At the HSE level, the V$_{O}$-As$_{Si}$ complex in α-quartz silica (P3$_{2}$21) (minimum-energy configuration at every charge state) (remark: the supercell may bias an open shell's anisotropy; not checked against measurements) shows an ε(0/-1) − E$_{VBM}$ at ΔV/V = -1.5% (hydrostatic) of 5.340 eV, an ε(0/-1) − E$_{VBM}$ at ΔV/V = +1.5% (hydrostatic) of 5.295 eV, a thermodynamic transition level ε(0/-1) relative to the valence band maximum under -2% biaxial strain in the (001) plane of 5.395 eV, a (0/-1) charge transition level above the VBM at -1% strain under uniaxial stress along [100], most favorable defect orientation of 5.313 eV and a (0/-1) charge transition level above the VBM at +1% strain under uniaxial stress along [100], most favorable defect orientation of 5.265 eV.

According to LAK on r2SCAN geometries, an In atom (bonded to 5 O; 3.64 Å from the defect) at interstitial H (charge +1; as a hydroxyl; nearest metals Ga at 2.3 Å, Zn at 2.6 Å, Zn at 2.9 Å, Zn at 3.6 Å and Zn at 3.6 Å) in amorphous InGaZnO4 of low density (5.53 g/cm³) (remark: such values missed their lab check, which had only other elements; a learned potential made the glass; includes a lasting rearrangement of the glass) has a ¹¹⁵In nuclear quadrupole coupling constant (C_Q) of 173 MHz.

According to r2SCAN+rVV10//rev-vdW-DF2, HN(CH$_{3}$)$_{2}$* dissociation to N(CH$_{3}$)$_{2}$* + H* over ε-TaN(10$\bar{1}$1) with N termination (remark: not checked against measurements) has a reaction energy with each species adsorbed separately of -0.93 eV.

According to HSE, Cd$_{Si}$ in 4H-silicon carbide (substitutional site 2b, coordination number 4 with C ligands, mean bond length at the site 1.89 Å) has a Cd–C nearest-neighbour bond length for charge +1 of 2.17 angstrom, a Cd dopant offset from the lattice site at q = +1 of 0.01 angstrom, a Cd–C nearest-neighbour bond length for charge 0 of 2.10 angstrom, a Cd dopant offset from the lattice site at q = 0 of 0.04 angstrom, a Cd–C nearest-neighbour bond length for charge -1 of 2.13 angstrom and a Cd dopant offset from the lattice site at q = -1 of 0.04 angstrom.

At the LC-ωPBE-D3(BJ)/SMD//B3LYP-D4 level, aqueous-phase scission of the silicon–germanium bond in Si(GeH$_{3}$)$_{2}$F-GeH$_{3}$ (a molecular model for SiGe) by HF (plus 3 explicit H2O, etchant conc. 1 M, proceeding associatively) (remark: this method missed its lab check; ωB97M-V's barriers for Ge and SiGe are far above those from measured etch rates) shows a Gibbs free energy barrier at 25 °C (largest rise from the reactants or any preceding minimum) of 95.2 kJ/mol and a log10 of the pseudo-first-order Eyring rate constant per bond in s⁻¹ at 25 °C and 1 mol/L etchant of -3.9.

According to ωB97M-V without VV10//ωB97X-D3(BJ), gaseous PdMe2 (name: dimethylpalladium) has a μ of 1.50 D.

According to DD-RSH-CAM, interstitial Si in alpha-quartz GeO2 (P3121) (remark: the guest may have taken a host atom's site; this charge state isn't settled) has a Si–O nearest-neighbour bond length for charge +4 of 1.57 angstrom and a Si–O nearest-neighbour bond length for charge +2 of 1.57 angstrom.

According to CCSD(T) with measured sublimation enthalpies and rev-vdW-DF2's formation energy of the solid, the reaction 2 MoOCl4(g) + 7/4 Si2H6(g) → MoSi2(s) + MoO2Cl2(g) + 3/2 SiCl4(g) + 21/4 H2(g) has a ΔH_298K for the reaction of -8.08 eV.